Calculated properties

With GGA-PBEsol, we obtain for Cd3Se2Te (Imm2) (remark: without LO-TO splitting) a top optical phonon of 186 cm-1.

With r²SCAN, we obtain for VWAuPt (Pmmm) an energy of formation of -0.01 eV/atom.

Calculations on Sr2Pb (Fm-3m) with GGA-PBEsol yield an elastic constant C44 of 12.72 GPa, a Poisson's ratio (Hill average) of 0.245, a longitudinal speed of sound in a polycrystal of 3.007 km/s, a transverse speed of sound in a polycrystal of 1.746 km/s and an elastic Debye temperature of 165.4 K.

With PET-MAD-S 1.6 (machine-learned potential), we obtain for ZrCoBi (F-43m) (-1% uniaxial strain along [110]) an energy relative to the unstrained cell of 0.844 meV/atom and a uniaxial stress, positive in tension of -1.424 GPa.

Calculations on SrGeNb2O8 (C2/m) (-3% (001) biaxial strain, out-of-plane dimension fixed) with LDA yield a calculated smallest direct gap of 4.169 eV.

Calculations on NaBiSn2O6 (R3) with r²SCAN yield a mean electron mass of 0.74 m_e.

With r²SCAN+D3(BJ)-ATM, we obtain for SrCaO2 (I41/amd) (-3% [110] uniaxial strain) a volume of 15.1 Å³/atom.

With rVV10, we obtain for TiTe2Se (P21/m) a volume of 25.9 Å³/atom.